DFT results

| Formula | Symmetry | System | Method | Remark | Result |
|---|---|---|---|---|---|
| bismuth vanadium oxide (Bi$_{4}$V$_{2}$O$_{11}$) | P$\bar{1}$ | Pb incorporated on the Bi sublattice (Pb$_{\mathrm{Bi}}$), 2i site at (0.26, 0.09, 0.35), under the growth conditions most favorable for the defect | r2SCAN with HSE06 band edges | - | formation energy in the +1 charge state with the Fermi level at the valence band maximum 0.48 eV |
| ordered Sr$_{0.75}$Ca$_{0.25}$HfO$_{3}$ | Pm | Al incorporated on the Hf sublattice (Al$_{\mathrm{Hf}}$), 2c site (0.99, 0.25, 0.47), most favorable growth conditions for this defect | r2SCAN with HSE06 band edges | - | formation energy in the 0 charge state with the Fermi level at the valence band maximum 1.94 eV; formation energy in the -1 charge state with the Fermi level at the valence band maximum 3.08 eV |
| barium zinc platinum oxide (Ba$_{3}$ZnPtO$_{6}$) | R$\bar{3}$c | Pt antisite on the Zn site (Pt$_{\mathrm{Zn}}$), under the most favorable growth conditions for the defect | r2SCAN with HSE06 band edges | - | formation energy in the 0 charge state with the Fermi level at the valence band maximum 0.18 eV |
| calcium tantalum oxide (Ca$_{4}$Ta$_{2}$O$_{9}$) | P2$_{1}$/c | N incorporated on the O sublattice (N$_{\mathrm{O}}$), Wyckoff 4e, fractional coordinates (0.48, 0.21, 0.22), defect formation energy minimized over allowed chemical potentials | r2SCAN with HSE06 band edges | - | formation energy in the +1 charge state with the Fermi level at the valence band maximum -0.06 eV |
| Tb3WO6(BO3) | P63 | W vacancy, in the growth that favours it most | r2SCAN with HSE06 band edges | further charges may be stable | formation energy in the -2 charge state with the Fermi level at the valence band maximum 11.33 eV; formation energy in the -3 charge state with the Fermi level at the valence band maximum 14.81 eV; formation energy in the -4 charge state with the Fermi level at the valence band maximum 17.72 eV; formation energy in the -6 charge state with the Fermi level at the valence band maximum 24.52 eV |
| Zn$_{2}$MoO$_{4}$(TeO$_{3}$) | P2$_{1}$ | Co incorporated on the Zn sublattice (Co$_{\mathrm{Zn}}$), 2a site, fractional coordinates 0.02, 0, 0.26, growth limit where the defect forms most readily | r2SCAN with HSE06 band edges | - | formation energy in the 0 charge state with the Fermi level at the valence band maximum 0.13 eV |
| orthorhombic La$_{2}$TiO$_{5}$ | - | Ti antisite on the La site (Ti$_{\mathrm{La}}$), 4c site (0.1, 0.25, 0.22), most favorable growth conditions for this defect | r2SCAN with HSE06 band edges | - | formation energy in the +1 charge state with the Fermi level at the valence band maximum -1.82 eV |
| Ba2ScO3F | I4mm | interstitial H, in the growth that favours it most | r2SCAN with HSE06 band edges | - | formation energy in the +1 charge state with the Fermi level at the valence band maximum -1.19 eV |
| Mg2SiO4 | Cmc21 | O vacancy, site 4a at 0 0.29 0.64, in the growth that favours it most | r2SCAN with HSE06 band edges | further charges may be stable | formation energy in the +2 charge state with the Fermi level at the valence band maximum -5.45 eV; formation energy in the +1 charge state with the Fermi level at the valence band maximum -1.66 eV; formation energy in the 0 charge state with the Fermi level at the valence band maximum 2.40 eV |
| ilmenite-type ZnTiO$_{3}$ | R$\bar{3}$ | Cl incorporated on the O sublattice (Cl$_{\mathrm{O}}$), under the most favorable growth conditions for the defect | r2SCAN with HSE06 band edges | further charges may be stable | formation energy in the +1 charge state with the Fermi level at the valence band maximum -1.34 eV |
| Sr$_{7}$Zr(BO$_{3}$)$_{6}$ | R$\bar{3}$ | Nb incorporated on the Zr sublattice (Nb$_{\mathrm{Zr}}$), under the most favorable growth conditions for the defect | r2SCAN with HSE06 band edges | - | formation energy in the +1 charge state with the Fermi level at the valence band maximum -3.01 eV; formation energy in the 0 charge state with the Fermi level at the valence band maximum 0.53 eV; formation energy in the -1 charge state with the Fermi level at the valence band maximum 4.97 eV; formation energy in the -2 charge state with the Fermi level at the valence band maximum 10.24 eV |
| terbium erbium silver selenide (TbErAg$_{2}$Se$_{4}$) | Cmm2 | Mn incorporated on the Er sublattice (Mn$_{\mathrm{Er}}$), under the most favorable growth conditions for the defect | r2SCAN with HSE06 band edges | further charges may be stable | formation energy in the -1 charge state with the Fermi level at the valence band maximum 0.90 eV |